First-principles data

## Sb2Se3(100) [Pnma] with a CuAl(001) [C2/m] overlayer
r2SCAN+rVV10 results
remark: this method failed a lab check: work of separation
ideal work of separation (W_sep): 0.98 J m-2

## AlP/In0.1875Al0.8125P on GaP(110)
HSE06 + spin-orbit coupling results
E_c(In0.1875Al0.8125P) - E_c(AlP): 0.037 eV
E_v(AlP) - E_v(In0.1875Al0.8125P): -0.254 eV
calculated bandgap of AlP: 2.193 eV
calculated bandgap of In0.1875Al0.8125P: 1.975 eV

## YSi(111) [Cmcm] with a Nb3Si2(100) [P4/mbm] overlayer
r2SCAN+rVV10 results
ideal work of separation (W_sep): 2.77 J m-2
d_min (film–substrate): 2.41 angstrom
Φ(Nb3Si2) − Φ(YSi): -0.23 eV

## CuGaO2(01-12) [R-3m] with a LaS(100) [Fm-3m] overlayer
r2SCAN+rVV10 results
d_min (film–substrate): 2.43 angstrom
potential step due to the interface dipole: -2.32 eV

## GaP/AlP, strained to AlP (001)
HSE06 + spin-orbit coupling results
E_c(AlP) - E_c(GaP): -0.531 eV
E_v(GaP) - E_v(AlP): 0.632 eV
calculated bandgap of GaP: 2.149 eV
calculated bandgap of AlP: 2.250 eV
experiment: the interface of AlP with GaP (zincblende): valence band offset 0.55 eV (GaP's edge is the higher)

## film of Pd(001) on BaWO4(101) (scheelite structure)
r2SCAN+rVV10 results
equilibrium interfacial distance d_0: 2.23 angstrom

## film of Ta(110) on Y2Si2O7(110) (thortveitite structure)
r2SCAN+rVV10 with HSE06 band edges results
n-type Schottky barrier: 1.74 eV

## film of Sb(0001) on NaCl(001) (rock salt structure)
r2SCAN+rVV10 results
remark: this method failed a lab check: a work of adhesion's change between two substrates
separation work: 0.21 J m-2
adhesion energy W_ad (capped at twice the metal's surface energy): 0.21 J m-2
contact angle (CA): 107 degrees

## Si in place of Ga at the interface of Al(001) on GaAs(001), ending in As, 1.56×10¹⁴ per cm²
r²SCAN results
remark: the reference site may not be converged; an idealized interface; this method failed its lab check on Si and Ge
bulk-to-interface segregation energy ΔE_seg (GaAs bulk reference): -0.74 eV

## GeSe(001) [Pnma] with a CsPbCl3(110) [Pm-3m] overlayer
r2SCAN+rVV10 results
ideal work of separation (W_sep): 0.20 J m-2
d_min (film–substrate): 3.20 angstrom
potential step due to the interface dipole: -0.12 eV

## Ga2Se3(010) [Cc] with a Sb(01-15) [R-3m] overlayer
r2SCAN+rVV10 results
remark: this method failed a lab check: work of separation
ideal work of separation (W_sep): 0.32 J m-2

## film of TiN(001) on N-terminated TaN(11−21) (ε-TaN structure)
r2SCAN+rVV10 results
separation work: 2.13 J m-2
adhesion energy W_ad (capped at twice the metal's surface energy): 2.13 J m-2
contact angle (CA): 79 degrees
equilibrium interfacial distance d_0: 1.78 angstrom